DFT results

Within HSE06, trigonal HfTi₃Sn₂C₆ [P3m1, #156] is found to have a theoretical band gap of 1.51 eV.
tetragonal CoAl₃ [P4/mmm, #123] was studied in r2SCAN, where its volume equals 13.8 Å³ per atom.
hexagonal Ca₄Ta₂O₉ [P6₃/m, #176] was studied in SG4, where its theoretical smallest direct gap equals 4.670 eV.
Within HSE06, orthorhombic Ag₂HgSiO₄ [Pmn2₁, #31] is found to have a theoretical smallest direct gap of 1.433 eV.